First-principles data

PBEsol ΔSCF on r²SCAN+rVV10 geometries predicts that a C atom (in C5H10O2; bonded to 3 H and C; one of 3 alike) of reacted tBuCOOH (turned into C6H13O2 (with CH3 from the slab, on Si)) on CH3-functionalized a-SiO2 with 4.1 Si-CH3 sites per nm² (surface coverage 0.69 nm⁻²) (remark: not checked against measurements; one small patch, and a learned potential made the glass; other products may be lower) has a core-level C 1s binding-energy shift (relative to C bonded to 3 H and C in gaseous tBuCOOH) of -1.26 eV.